Computed values

PBEsol on HSE06 geometries gives the Ge-vacancy pair (Ge_Al–V_N) in wurtzite AlN (charge -1, spin 1/2, about Cs symmetry, nucleus: Al with 4 N at 1.89 to 1.90 Å, 3.27 Å from the atom with the most spin, mean of 2 alike) (remark: this charge is never the stable one; the isotropic part lacks core polarization) a ²⁷Al isotropic hyperfine coupling constant of 19.0 MHz and a ²⁷Al dipolar hyperfine coupling b (A_∥ = a_iso + 2b) of 1.18 MHz.